Crystal; Symmetry; System; Theory; Remark; Substitution energy [eV]
Sn2Ge9Si; Cm, No. 8; Pb dopant on a Sn site (Pb_Sn) (next to 4 Ge), substituted fraction x = 1/4; HSE06; -; 0.64
Au4Cu3Zn; C2/m; Pd substituting for Cu (next to 8 Au and 4 Zn), 1 in 12; PBEsol; -; -0.37
ordered W0.25Mo0.75Se1.5Te0.5; Cm, No. 8; P dopant on a Se site (P_Se) (site 6 of 6), substituted fraction x = 1/12; N12; doubtful: it includes the strain energy of another functional's geometry; 1.13
Cd3Hg2SeTe4; R3m; As substituting for Te (next to 1 Cd and 3 Hg), 1 in 16; PBEsol; doubtful: it includes the strain energy of another functional's geometry; 0.92
TiAu4; C2/m; Li substituting for Au, 1 in 24; SevenNet-l3i5 (machine-learned potential); -; -0.85
yttrium zirconium tantalum nitride (Y3Zr3TaN8); R-3m, No. 166; Hf dopant on a Zr site (Hf_Zr), substituted fraction x = 1/12; r2SCAN; doubtful: two programs disagree under PBEsol; -0.07
scandium indium gallium nitride (ScInGaN3); Cc, No. 9; Y dopant on a Sc site (Y_Sc), substituted fraction x = 1/6; r²SCAN+D3(BJ); -; 0.51
zinc-blende gallium nitride; F-43m, No. 216; Cd dopant on a Ga site (Cd_Ga), substituted fraction x = 1/16; r2SCAN; -; 3.93
Pd3In7; Im-3m; Sn substituting for In (4-fold site), 1 in 28; PET-MAD-S 1.6 (machine-learned potential); -; 0.27
lead tin telluride (Pb6SnTe7); R-3, No. 148; Bi dopant on a Te site (Bi_Te) (next to 5 Pb and 1 Sn), substituted fraction x = 1/14; LDA; doubtful: the cells may differ in a second way, such as a distortion that only some of them made, so their differences needn't come from the stated change; 1.00
PbSnSSe; Cm; P substituting for Se (next to 2 Pb and 3 Sn), 1 in 6; HSE06; doubtful: it includes the strain energy of another functional's geometry; 1.94
intermetallic Ti6PdAu; Pm-3, No. 200; Cu dopant on a Pd site (Cu_Pd), substituted fraction x = 1/4; PBEsol; -; 1.21
CsB3H3; Fm-3m, No. 225; Al dopant on a B site (Al_B), substituted fraction x = 1/24; PBEsol; -; 1.99
cobalt manganese oxide (CoMnO3); R-3, No. 148; vanadium dopant on a Mn site, substituted fraction x = 1/8; r²SCAN+rVV10; doubtful: it includes the strain energy of another functional's geometry; -1.17
La3Co2In4; P3; Hg substituting for In (next to 3 In and 6 La), 1 in 12; r2SCAN; -; -0.17
In3Ga2Al3As8; Cm; Zn substituting for Ga (site 1 of 2), 1 in 6; r2SCAN; -; 0.81
HgIn4P4S; R3m, No. 160; Sb dopant on a S site (Sb_S), substituted fraction x = 1/4; BEEF-vdW; doubtful: it includes the strain energy of another functional's geometry; 1.78
Co3Cu3S8; R-3m; Ni substituting for Cu (6-fold site), 1 in 6; LDA; doubtful: it includes the strain energy of another functional's geometry; -1.26
ScRhAu2; I4/mmm; Hf substituting for Sc, 1 in 9; r2SCAN; -; -0.03
Ruddlesden–Popper Sr3Ti2O7; I4/mmm; P substituting for Ti, 1 in 8; r²SCAN+D3(BJ)-ATM; -; 5.27
ordered PbSe0.375Te0.625; P2/m, No. 10; Bi dopant on a Te site (Bi_Te) (site 1 of 3), substituted fraction x = 1/10; HSE06; -; 1.69
ordered Cd0.5Zn0.5O; R3m, No. 160; N dopant on an O site (N_O) (next to 3 Cd and 1 Zn), substituted fraction x = 1/16; MACE-MPA-0 (machine-learned potential); -; 4.42
intermetallic ScZr2Al; P4/mmm, No. 123; Hf dopant on a Zr site (Hf_Zr), substituted fraction x = 1/16; WC; doubtful: it includes the strain energy of another functional's geometry; 0.13
Sc2PBi; P63/mmc, No. 194; Sn dopant on a Bi site (Sn_Bi), substituted fraction x = 1/8; PBEsol; -; 0.10
intermetallic TiIrCoAl; P4mm, No. 99; Ni dopant on an Ir site (Ni_Ir), substituted fraction x = 1/8; PBEsol; -; 0.66
C15 TaV2; -; Ga dopant on a vanadium site (Ga_V), substituted fraction x = 1/16; r²SCAN+SOC; -; -0.89
YPt4GaAl2; R-3m; Zn substituting for Ga, 1 in 4; r2SCAN; -; 0.06
CaF2; Fm-3m; W substituting for Ca, 1 in 8; PBEsol; -; 11.35
wurtzstannite Cu2HgGeS4; -; Ga dopant on a Ge site (Ga_Ge), substituted fraction x = 1/4; r2SCAN; -; -0.84
indium vanadate-V; -; Sb dopant on an In site (Sb_In), substituted fraction x = 1/4; TM; doubtful: it includes the strain energy of another functional's geometry; 1.05
C15 TaCo2; -; Al dopant on a Co site (Al_Co), substituted fraction x = 1/16; OFR2; doubtful: it includes the strain energy of another functional's geometry; -0.79
titanium boride (Ti3B4); C2/m, No. 12; In dopant on a Ti site (In_Ti) (7-fold site), substituted fraction x = 1/15; HSE06; -; 3.96